DFT results

DD-r²SCANH predicts that a neutral vacant nitrogen site (next to 4 Al) in AlBN₂ (P4̄m2, No. 115) (32-atom supercell) has a calculated energy separation between the highest filled and lowest empty states of 2.141 eV, a net spin magnetisation per cell of 1 Bohr magnetons and a maximum spin magnetic moment on a single atom of 0.086 Bohr magnetons.
PBEsol predicts that a bismuth dopant on a tin site (site 2 of 3) in Pb₃Sn₃SSe₅ (P3m1, No. 156) (1-in-12 replacement) has a calculated energy separation between the highest filled and lowest empty states of 0.000 eV.
PBEsol predicts that a rhenium dopant on a tellurium site in α-tellurium dioxide (P4₁2₁2, No. 92) (1-in-8 replacement) has a calculated energy separation between the highest filled and lowest empty states of 0.458 eV.
r2SCAN gives a neutral phosphorus antisite on the indium site (site 2 of 8) in ordered InP₀.₃₇₅As₀.₆₂₅ (R3m, No. 160) (48-atom supercell) a calculated energy separation between the highest filled and lowest empty states of 0.000 eV.